Q: What does DFT-PBEsol give for tetragonal FeRh$_3$Al$_2$ [P4/mmm, no. 123]?
A: The volume is 13 Å³ per atom.

Q: What does DFT-r2SCAN give for a neutral interstitial fluorine atom in orthorhombic Sn$_2$GeSiO$_8$ [Imm2, no. 44] (relative to the pure elements, supercell of 36 atoms)?
A: The defect formation energy is 1.4 eV.

Q: What does r²SCAN+SOC give for the (11-20) surface of rhombohedral BaSr$_2$Cu [R-3m, no. 166] (t$_{film}$ = 6.5 Å)?
A: The density of states within about 0.2 eV of the Fermi level is 1.408 states/eV per atom.

Q: What does r²SCAN+D3(BJ) give for Al substituting for V in 1T-VS2 [P-3m1] (25% Al)?
A: The density of states within about 0.4 eV of the Fermi level is 0.448 states/eV per atom, the spin polarisation near the Fermi level is 76.75 %, the net spin moment of the cell is 2.083 μB and the largest spin moment on one atom is 0.954 μB.

Q: What does DFT-r2SCAN give for the (001) surface of tetragonal AlP [P4$_2$/mnm, no. 136] (t$_{film}$ = 11.7 Å)?
A: The ionization potential is 5.8 eV.

Task: estimate the SOGGA result for a substitutional iodine impurity at the sulfur site (site 2 of 3) in orthorhombic NaScP$_2$S$_6$ [Fdd2, no. 43] (sublattice concentration 1/24) (remark: doubtful: it includes the strain energy of another functional's geometry).
Answer: substitution energy 1.0 eV

Q: What does DFT-r2SCAN give for orthorhombic Sr$_2$Ni$_4$Mg$_3$Zn$_3$ [Cmmm, no. 65]?
A: The density is 5.178 g/cm³, the mean distance to the nearest neighbour is 2.658 Å, the lattice constant a is 5.673 Å, the lattice constant b is 9.662 Å, the lattice constant c is 7.946 Å and the mean distance from Zn to its 8 nearest neighbours is 2.682 Å.

Q: What does PET-OMat-S (machine-learned potential) give for tetragonal FeNbGe$_2$ [P4/nmm, no. 129] (remark: without LO-TO splitting)?
A: The top optical phonon is 251 cm⁻¹.

Task: estimate the DFT (LDA) result for cubic BaCa$_3$O$_4$ [Pm-3m, no. 221].
Answer: shear modulus (Hill average) 63.73 GPa, Young's modulus (Hill average) 160.2 GPa, Poisson's ratio (Hill average) 0.257, longitudinal speed of sound in a polycrystal 6.671 km/s, transverse speed of sound in a polycrystal 3.814 km/s and elastic Debye temperature 509.0 K

Q: What does DFT-HSE06 give for a substitutional lanthanum impurity at the scandium site (14-fold site) in orthorhombic Sc$_3$CAs [Cmcm, no. 63] (La doping level: 8.33%)?
A: The density of states within about 0.4 eV of the Fermi level is 0.572 states/eV per atom.

Task: estimate the v2-sregTM result for a (001) film of ThC (about 8 Å thick).
Answer: work function 2.9 eV

Task: estimate the DFT-r2SCAN result for a substitutional zinc impurity at the silver site in tetragonal Ti$_3$Ag$_2$ [I4/mmm, no. 139] (sublattice concentration 1/18).
Answer: lattice constant a 3.207 Å, lattice constant c 16.43 Å, mean distance from the doped site to its 14 nearest neighbours 2.962 Å and change in volume per atom -0.304 %

Q: What does DFT (LDA) give for tetragonal AgBO$_2$ [I-42d, no. 122]?
A: The mean electron mass is 0.51 electron masses.

Q: What does vdW-DF2 give for neutral aluminum on the magnesium site (14-fold site) in tetragonal Mg$_3$Sc$_4$Al [P4/mmm, no. 123] (relative to the pure elements, supercell of 32 atoms)?
A: The defect formation energy is -1.0 eV.

Task: estimate the DFT-HSE06 result for monoclinic Ti$_{11}$PbAu$_4$ [Cc, no. 9] (intermediate pair) (remark: doubtful: it includes the strain energy of another functional's geometry).
Answer: interaction energy of the pair (negative for attraction) -0.024 eV

Q: What does DFT-r2SCAN give for Br substituting for Se in NaAg2TlSe2 [P-3m1] (1 in 18)?
A: The lattice constant a is 4.517 Å, the lattice constant c is 8.356 Å, the mean distance from the doped site to its 3 nearest neighbours is 2.866 Å and the change in volume per atom is 0.746 %.

Q: What does DFT-r2SCAN give for the (101) surface of tetragonal LaZnPO [P4/nmm, no. 129] (t$_{film}$ = 3.6 Å)?
A: The electron affinity is 2.0 eV.

Task: estimate the DFT-r2SCAN result for the neutral yttrium vacancy (next to 2 C and 1 N) in rhombohedral Y$_8$C$_3$N [R-3m, no. 166] (24-atom supercell).
Answer: mean outward shift of the defect site's first shell of neighbours 0.210 Å and largest shift of a host atom 0.234 Å

Q: What does DFT (LDA) give for the (101) surface of tetragonal Zr$_5$AlPb$_2$ [I4/mcm, no. 140] (t$_{film}$ = 12.3 Å)?
A: The density of states within about 0.2 eV of the Fermi level is 1.080 states/eV per atom.

Task: estimate the DFT-PBEsol result for the (010) surface of orthorhombic TiTaMo$_3$ [Fmm2, no. 42] (t$_{film}$ = 4.5 Å).
Answer: work function 4.7 eV

Q: What does MACE-MPA-0 (machine-learned potential) give for the (110) surface of tetragonal ScHfZnIn [P4mm, no. 99] (t$_{film}$ = 6.7 Å)?
A: The surface energy is 1.3 J/m².

Task: estimate the DFT (LDA) result for Te substituting for Br (site 2 of 2) in KTl2Br3 [C2/m] (1 in 15) (remark: doubtful: it includes the strain energy of another functional's geometry).
Answer: substitution energy 2.7 eV

Q: What does DFT-HSE06 give for a substitutional antimony impurity at the tellurium site (next to 3 Na, 1 Sr and 2 Th) in monoclinic Na$_2$SrThTe$_4$ [P2/m, no. 10] (sublattice concentration 1/16)?
A: The calculated widest gap near the Fermi level is 0.860 eV, the calculated gap between filled and empty levels is 0.818 eV, the net spin moment of the cell is 1 μB and the largest spin moment on one atom is 0.474 μB.

Task: estimate the DFT-HSE06 result for cubic LaCrF$_6$ [Fm-3m, no. 225].
Answer: lattice constant a 8.469 Å, density 3.334 g/cm³, mean distance to the nearest neighbour 1.960 Å and mean distance from F to its nearest neighbour 1.908 Å

Q: What does DFT-HSE06 give for the (0001) surface of rhombohedral MnNi$_3$ [R-3m, no. 166] (t$_{film}$ = 16.2 Å)?
A: The density of states within about 0.2 eV of the Fermi level is 0.315 states/eV per atom, the spin polarisation near the Fermi level is -45.07 % and the largest spin moment on one atom is 4.101 μB.

Q: What does DFT (LDA) give for the neutral silicon vacancy in orthorhombic Hf$_2$NbSiC$_4$ [Pmc2$_1$, no. 26] (32-atom supercell)?
A: The density of states within about 0.4 eV of the Fermi level is 0.231 states/eV per atom.

Q: What does DSH give for neutral selenium on the gold site in orthorhombic KNaAu$_2$Se$_2$ [Amm2, no. 38] (24-atom supercell)?
A: The calculated gap between filled and empty levels is 0.000 eV.

Q: What does evGW@r²SCAN give for alpha-CaAlF$_5$?
A: The calculated band gap is 12.9 eV.

Task: estimate the r²SCAN+D3(BJ)-ATM result for neutral phosphorus on the germanium site in orthorhombic Ca$_2$GeP$_2$ [Cmc2$_1$, no. 36] (relative to the pure elements, supercell of 30 atoms).
Answer: defect formation energy 0.6 eV

Q: What does vdW-DF2 give for monoclinic Ti$_7$Fe$_4$Co$_2$ [C2/m, no. 12] (remark: doubtful: it includes the strain energy of another functional's geometry)?
A: The energy of formation is -0.2 eV per atom.

Q: What does DFT-r2SCAN give for hexagonal Be$_2$Zr [P6/mmm, no. 191]?
A: The lattice constant a is 3.813 Å, the lattice constant c is 3.252 Å, the density is 4.430 g/cm³, the mean distance to the nearest neighbour is 2.380 Å and the shortest distance between two atoms is 2.201 Å.
Measurements on it find a = 3.82, c = 3.24 Å (AlB2 type, X-ray diffraction) and a density of 4.429 g/cm³ (X-ray density).

Q: What does DFT-r2SCAN give for a substitutional tin impurity at the gallium site in tetragonal GaAl$_3$As$_2$Sb$_2$ [P-4m2, no. 115] (sublattice concentration 1/4)?
A: The substitution energy is 1.5 eV.